PET-OMat-S (machine-learned potential) gives the (11-20) surface of ScAlN2 (R-3m) (4.5 Å film) a surface energy σ of 2.8 J/m2.

SCAN gives cadmium metavanadate (010) (C2/m) (7.2-Å-thick slab) (remark: doubtful: it includes the strain energy of another functional's geometry) a surface energy σ of 0.6 J/m2.

WC gives hafnium phosphide (001) (Fm3̄m) (15.7-Å-thick slab) (remark: doubtful: it includes the strain energy of another functional's geometry) a surface energy σ of 0.9 J/m2.

WC gives the (100) surface of AgIn (C2/m) (9.6 Å film) (remark: doubtful: it includes the strain energy of another functional's geometry) a surface energy σ of 0.7 J/m2.

DFT-PBEsol gives the (100) surface of BaSi (Cmcm) (7.4 Å film) a surface energy σ of 0.9 J/m2.

PW91 gives In₃P₂Sb (100) (I4̄m2) (6.5-Å-thick slab) (remark: doubtful: it includes the strain energy of another functional's geometry) a surface energy σ of 0.5 J/m2.

DFT-PBEsol predicts that GaInNAs (112̄0) (P3m1) (7.5-Å-thick slab) has a surface energy σ of 0.5 J/m2.

PET-OMAD-S (machine-learned potential) predicts that AlMoB MAB phase (001) (Cmcm) (7.7-Å-thick slab) has a surface energy σ of 2.8 J/m2.

PBE+D3(BJ) predicts that the (100) surface of CuIn2PS2 (I-4m2) (4.0 Å film) has a surface energy σ of 0.6 J/m2.

DFT-PBE gives ordered Sn₀.₅Ge₀.₅O₂ (100) (P4̄2₁m) (4.6-Å-thick slab) (remark: doubtful: it includes the strain energy of another functional's geometry) a surface energy σ of 0.7 J/m2.

DFT (LDA) gives the (010) surface of β-Mn2V2O7 (C2/m) (4.3 Å film) a surface energy σ of 1.0 J/m2.

AM05 predicts that a (110)-oriented surface of thortveitite (scandium disilicate) (C2/m) (10.1-Å-thick slab) (remark: doubtful: it includes the strain energy of another functional's geometry) has a surface energy σ of 0.9 J/m2.

MACE-MPA-0 (machine-learned potential) predicts that scheelite hafnium germanate (001) (5.2-Å-thick slab) has a surface energy σ of 0.9 J/m2.

DFT-PBE gives ordered Mg₀.₅Zn₀.₅O (100) (Pmmn) (7.6-Å-thick slab) a surface energy σ of 1.8 J/m2.

DFT-PBE predicts that VNbN₂ (112̄0) (P3m1) (7.8-Å-thick slab) has a surface energy σ of 1.4 J/m2.

DFT-r2SCAN predicts that the (10-10) surface of ScRuGe (P-62m) (11.9 Å film) (remark: doubtful: it includes the strain energy of another functional's geometry) has a surface energy σ of 2.1 J/m2.

PBE+D3 gives the (11-20) surface of pilsenite (Bi4Te3) (R-3m) (11.1 Å film) (remark: doubtful: it includes the strain energy of another functional's geometry) a surface energy σ of 0.6 J/m2.

DFT-PBEsol predicts that GaAl₂As₃ (112̄0) (P3m1) (6.0-Å-thick slab) has a surface energy σ of 0.8 J/m2.

PW91 gives gamma-CuTi (100) (P4/nmm) (6.2-Å-thick slab) a surface energy σ of 2.3 J/m2.

DFT (LDA) predicts that the (11-20) surface of Na3I2Br (P-6m2) (8.6 Å film) (remark: doubtful: it includes the strain energy of another functional's geometry) has a surface energy σ of 0.2 J/m2.

PET-OMat-S (machine-learned potential) gives the (010) surface of marcasite-type FeSe2 (Pnnm) (17.4 Å film) a surface energy σ of 0.8 J/m2.

LAK gives a (100)-oriented surface of stishovite (silica) (6.3-Å-thick slab) (remark: doubtful: it includes the strain energy of another functional's geometry) a surface energy σ of 1.3 J/m2. When SiO2 (amorphous) is measured, the mean surface energy is 0.259 J/m² (296 K, heat of solution).

DFT-PBEsol predicts that the (110) surface of TiNbGe4 (F222) (6.6 Å film) (remark: doubtful: it includes the strain energy of another functional's geometry) has a surface energy σ of 1.6 J/m2.

DFT-r2SCAN predicts that rock-salt rubidium chloride (001) (6.7-Å-thick slab) has a surface energy σ of 0.1 J/m2.